clean molybdenum (110) versus OH-terminated amorphous HfO2 (6.7 OH/nm²), initial uptake of tetrakis(dimethylamido)hafnium after the inhibitor pyridine (100 Pa; a full layer wherever it stays), precursor supplied at 10 Pa by transition-state theory on optB88-vdW//r2SCAN+rVV10 (no better than guessing on published processes) (remark: r2SCAN+rVV10 missed its lab check on sticking probabilities; first steps on ideal surfaces, not a film's selectivity; one patch of a glass that a learned potential made; this approach missed its lab check on selectivity) → log10 of the uptake rate on Mo(110) over that on HfO2 (150 °C) -25.1, log10 of the uptake rate on Mo(110) over that on HfO2 (250 °C) -22.3, log10 of the uptake rate on Mo(110) over that on HfO2 (350 °C) -20.3